DFT results

DFT (PBEsol) run on ZrVC2 in R-3m, (10-10) surface plane, 3.6 Å film finished: DOS near EF (about ±0.2 eV) = 0.398 states/eV per atom
DFT-LDA run on HfNiGeSi in Pmn21, (100) surface, 7.8 Å film (remark: doubtful: it includes the strain energy of another functional's geometry) finished: specific surface energy = 1.6 J m-2
DFT (PBEsol) run on cubic Sr2NiWO6 finished: heat of formation = -2.4 eV/atom
WC run on alpha-TiCl3, 2D form, 2 layers finished: net spin moment = 0.2 μB per atom
PET-OMat-S (machine-learned potential) run on FePd in R-3m finished: C44 = 60.33 GPa, Poisson's ratio νH in the Hill approximation = 0.327, polycrystalline longitudinal sound velocity = 4.984 km/s, speed of sound (shear waves, polycrystal) = 2.528 km/s, Debye characteristic temperature from elastic data = 351.0 K
DFT (r2SCAN) run on BiFeO2S in P4mm, neutral Bi-on-Fe antisite defect, 30-atom cell, from the pure elements (remark: doubtful: it includes the strain energy of another functional's geometry) finished: defect formation enthalpy ΔHf = 2.2 eV
DFT (PBEsol) run on Cu2Sb-type MnAlGe in P4/nmm, (100) surface plane, 5.8 Å film finished: work function Φ = 4.6 eV
DFT (PBEsol) run on LaLuTaNbO8 in P2 finished: volumetric mass density = 7.832 g/cm³, average nearest-neighbour interatomic distance = 1.983 Å, length of lattice vector a = 5.163 Å, b = 5.534 Å, c lattice constant = 5.345 Å, lattice angle β of the conventional cell = 96.53 degrees
DFT (PBEsol) run on Fe in Fm-3m, Ni substituting for Fe, 1 in 27 (remark: doubtful) finished: substitution energy E_sub = 0.1 eV
HSE06@PBE run on 2H-AlN, (10-10) surface plane, 13.5 Å film finished: VBM depth below vacuum = 6.6 eV [measured: AlN (P63mc): ionisation energy = 9.5 eV (air-exposed epitaxial film, unchanged after sputter and anneal, synchrotron ARUPS)]
rev-vdW-DF2 run on Al3InAsSb3 in R3m (remark: doubtful: it includes the strain energy of another functional's geometry) finished: heat of formation = -0.2 eV/atom
PBE+D3(BJ) run on 1T-TaSe2, substitutional P on the Se site, under -3% of biaxial strain in the (0001) plane, 12.5% P finished: DOS near EF (about ±0.4 eV) = 0.441 states/eV per atom
PET-OMAD-S+D3(BJ) (machine-learned potential) run on WS2 in P6_3/mmc, 2D form, 1 layer finished: heat of formation = -0.9 eV/atom
DFT (PBEsol) run on Li4GeO4 in Cmcm, substitutional Sb on the Ge site, 1 in 4 finished: computed maximum gap around the Fermi energy = 2.143 eV, computed E_LUMO − E_HOMO = 0.218 eV
SCAN run on V2CoNi3Sn2 in Pn-3m finished: computed bandgap = 0.0 eV
MACE-MPA-0 (machine-learned potential) run on CoCu3 in Pm-3m finished: heat of formation = 0.2 eV/atom
PET-MAD-S 1.6 (machine-learned potential) run on ZnInAlS4 in R3m finished: B0 = 81 GPa
PBE0@PBE run on InAl2BP4 in P3m1, (11-20) surface plane, 3.8 Å film finished: computed direct band gap = 2.692 eV
PET-OMat-S (machine-learned potential) run on L12 Ag3In, (111) surface plane, 7.2 Å film finished: specific surface energy = 0.6 J m-2
DFT (PBEsol) run on TiTaC2 in R-3m, (10-10) surface plane, 3.6 Å film finished: average nearest-neighbour interatomic distance = 2.052 Å, geometric slab thickness excluding atomic radii = 2.311 Å, minimum interatomic distance = 2.037 Å
DFT (PBE) run on LaRh2As2 in P4/nmm, (100) surface plane, 8.7 Å film finished: work function Φ = 3.9 eV
SevenNet-l3i5 (machine-learned potential) run on Sc2Co in I4/mcm, (101) surface plane, 4.2 Å film finished: specific surface energy = 0.8 J m-2
WC run on zinc-blende InP in F-43m, neutral native In interstitial, 32-atom cell, P-rich (remark: doubtful: it includes the strain energy of another functional's geometry) finished: defect formation enthalpy ΔHf = 3.7 eV
DFT (PBE) run on In3PAsSb in Imm2, (010) surface plane, 8.9 Å film finished: electron affinity (EA) = 4.1 eV
DFT (PBE) run on TiNbRu2 in Fm-3m, substitutional Mo on the Ti site, 12.5% Mo finished: length of lattice vector a = 6.261 Å, mean distance between the dopant and its 8 nearest neighbours = 2.813 Å, change in average atomic volume = 0.232 %
DFT (PBE) run on Ti2SiGe in Pmmm, neutral vacant Ge site, 32-atom cell, from the pure elements (remark: doubtful: it includes the strain energy of another functional's geometry) finished: defect formation enthalpy ΔHf = 1.7 eV
DFT-LDA run on Ge2SbGaTe5 in P3m1 finished: DOS near EF (about ±0.4 eV) = 0.326 states/eV per atom
LAK run on Al3GaO6 in R3, substitutional Sn on the Al site (site 2 of 3), 8.33% Sn finished: net spin magnetisation per cell = 1 μB, largest atomic spin magnetic moment = 0.368 μB
DFT (PBEsol) run on Zr5Al2C3 in C2/m, substitutional Ti on the Zr site (site 3 of 3), 1 in 15 finished: substitution energy E_sub = 0.2 eV
PBE+D3 run on BiInSe3 in P2_1/m, 2D form, 2 layers finished: electron affinity (EA) = 5.1 eV
DFT (PBEsol) run on PbSnTe2, (110)-oriented film, about 10 Å thick ({100} on the underlying cubic axes), with Cd for the outermost Sn (remark: doubtful) finished: work function Φ = 4.7 eV
DFT (PBEsol) run on Ta2O5 in Cmmm, (110) surface plane, 11.0 Å film (remark: doubtful: it includes the strain energy of another functional's geometry) finished: specific surface energy = 0.7 J m-2